Calculated properties

* vanadium nitride in #216: DFT (PBEsol) N(E) within ~0.2 eV of E<sub>F</sub> 0.932 states/eV per atom, Fermi-surface average of v<sub>F</sub> 2.496 10⁵ m/s
* InGaN<sub>2</sub> in #8, Si<sub>Ga</sub> center (site 2 of 3), 1/9 substitution: PBEsol+D3(BJ) (remark: doubtful: it includes the strain energy of another functional's geometry) substitution energy E<sub>sub</sub> -0.69 eV
* Ca<sub>2</sub>SbCl (11-20) in #156, slab thickness = 11.4 Å: DFT (PBEsol) surface energy per unit area 0.51 J m-2
* CuBiOTe in P4/nmm, (100) surface, 4.1 Å film: DFT (r2SCAN) ionisation energy 3.85 eV
* Nb<sub>4</sub>S<sub>3</sub>Se<sub>4</sub>Te in #8: r2SCAN+D3(BJ) E<sub>form</sub> -1.03 eV atom⁻¹
* In6P4SbAs in Pm, neutral In vacancy (site 1 of 6), 24-atom cell, from the pure elements: MACE-MPA-0 (machine-learned potential) ΔE<sub>f</sub> 2.98 eV
* HfZr<sub>2</sub>TiO<sub>8</sub> in #6, neutral Li<sub>i</sub> center, supercell of 24 atoms: PW91 total magnetic moment per cell 1 μ_B, max. atomic spin moment m<sub>s</sub> 0.713 μ_B
* CoF2 in P42/mnm: PBE+U net spin moment 1.00 μB/atom
* wurtzite indium phosphide (10-10), slab thickness = 3.6 Å: HSE06@PBE E<sub>vac</sub> − E<sub>CBM</sub> 3.14 eV [measured: InP (F-43m): electron affinity 4.38 eV (p-type)]
* Ge<sub>5</sub>SiN<sub>8</sub> in #82, O<sub>N</sub> center (next to 2 Ge and 1 Si), 6.25% O-doped: DFT (PBEsol) calculated max. energy gap near E<sub>F</sub> 1.038 eV, calculated E<sub>LUMO</sub> − E<sub>HOMO</sub> 0.000 eV
* W in Im-3m, neutral W vacancy, 32-atom cell: DFT (PBEsol) N(E) within ~0.4 eV of E<sub>F</sub> 0.473 states/eV per atom
* Ba2SrCaTi4O12 in I4/mmm: DFT (LDA) K<sub>0</sub> 199 GPa
* MnP-type platinum monogermanide (010), slab thickness = 3.7 Å: DFT (PBE) (remark: doubtful: it includes the strain energy of another functional's geometry) surface energy per unit area 0.65 J m-2
* PtCuAl<sub>4</sub> (100) in #97, slab thickness = 9.1 Å: DFT (LDA) electron work function 4.30 eV
* strontium hydride, (001)-cut slab, ~14 Å thick, outermost H replaced by Br: DFT (PBEsol) E<sub>vac</sub> − E<sub>CBM</sub> 2.78 eV
* InBNSb in R3m, S substituting for N, 1 in 7: DFT (r2SCAN) substitution energy E<sub>sub</sub> 0.06 eV
* InAlPSb in Pmm2, Si substituting for P, 1 in 8: DFT (PBEsol) a-axis lattice constant 4.129 Å, unit-cell parameter b 4.287 Å, c-axis length 6.121 Å, average distance from the impurity site to the 4 nearest atoms 2.506 Å, ΔV/V (per-atom volumes) 0.427 %
* B2 rubidium chloride (110), slab thickness = 11.0 Å: HSE06@PBE calculated smallest valence-to-conduction band gap at the same k-point 5.535 eV [measured: bulk RbCl (rocksalt, Fm-3m): band gap 8.2 eV (80 K, direct, Γ15(3/2)-Γ1 interband threshold, optical absorption)]
* Ti<sub>3</sub>NbN<sub>4</sub> (110) in #123, slab thickness = 6.5 Å: MACE-MPA-0 (machine-learned potential) surface energy per unit area 1.19 J m-2
* Pb<sub>3</sub>S<sub>2</sub>Se (11-20) in #164, slab thickness = 8.4 Å: PET-OMat-S (machine-learned potential) surface energy per unit area 0.24 J m-2
* Hf<sub>2</sub>ZrSn<sub>3</sub>N<sub>8</sub> in #12: PW91 (remark: doubtful: it includes the strain energy of another functional's geometry) energy of mixing ΔE<sub>mix</sub> (reference states: Hf<sub>3</sub>Sn<sub>3</sub>N<sub>8</sub> and Zr<sub>3</sub>Sn<sub>3</sub>N<sub>8</sub>, both in space group R-3m) 0.205 meV atom⁻¹
* HfZrSnGeO8 in Pm: DFT (PBEsol) K<sub>0</sub> 214 GPa
* Cs<sub>2</sub>InBiBr<sub>4</sub>Cl<sub>2</sub> in #139: DFT (PBE) (remark: doubtful: the cell and its end members may not have kept one structure) energy of mixing ΔE<sub>mix</sub> (reference states: Cs<sub>2</sub>InBiCl<sub>6</sub> and Cs<sub>2</sub>InBiBr<sub>6</sub>, both in space group Fm-3m) 1.374 meV atom⁻¹
* Al4B2As3Sb3 in P3m1: DFT (PBEsol) a-axis lattice constant 3.960 Å, c-axis length 19.85 Å
* HfTaC<sub>2</sub> in #8, N<sub>C</sub> center (site 1 of 6), 8.33% N-doped: DFT (r2SCAN) N(E) within ~0.4 eV of E<sub>F</sub> 0.254 states/eV per atom
* galena (PbS) in Fm-3m, P substituting for S, 1 in 16: PET-OMat-S (machine-learned potential) substitution energy E<sub>sub</sub> 1.62 eV
* InAl3N4 in P3m1, neutral In vacancy, 32-atom cell, from the pure elements: MACE-MPA-0 (machine-learned potential) ΔE<sub>f</sub> 4.53 eV
* FeCoNi in #107: SevenNet-0 (machine-learned potential) (remark: doubtful: it relaxed to a cell whose proportions differ from the given one's by over 8%) E<sub>form</sub> 0.02 eV atom⁻¹
* CaBiS<sub>2</sub>F in #129, ultrathin sheet, 2 monolayers: HSE03 calculated electronic band gap 0.80 eV
* AlBN2 in P3m1, (11-20) surface, 4.3 Å film: DFT (PBE) E<sub>vac</sub> − E<sub>CBM</sub> 3.32 eV
* beta-tin nitride (0001), slab thickness = 3.4 Å: DFT (PBEsol) (remark: doubtful: the cells may differ in a second way, such as a distortion that only some of them made, so their differences needn't come from the stated change) E<sub>vac</sub> − E<sub>CBM</sub> 4.91 eV
* wurtzite gallium nitride: DFT (PBE) calculated electronic band gap 2.06 eV [measured: band gap 3.5 eV (bulk)]